Computed values

The recoil ejection of F from the surface of a-HfO2 dosed with 0.8 HF per nm², starting from the bare surface (T = 0 K, cell area A = 1.19 nm², E_recoil = 7.94 eV, outward and ⊥ surface, F bound to 1 surface Hf, height −0.21 Å relative to the topmost atom, single trajectory) was studied in r2SCAN molecular dynamics (remark: the fragment may still share charge with the slab where its flight was stopped; a learned potential made the glass), where its normal kinetic energy of the F atom at 6.2 fs equals 6.53 eV, its normal kinetic energy of the F atom at 13.25 fs equals 4.86 eV, its normal kinetic energy of the F atom at 19.95 fs equals 3.85 eV, its normal kinetic energy of the F atom at 28.84 fs equals 3.03 eV, its normal kinetic energy of the F atom at 37.84 fs equals 2.52 eV and its normal kinetic energy of the F atom at 48.34 fs equals 2.20 eV.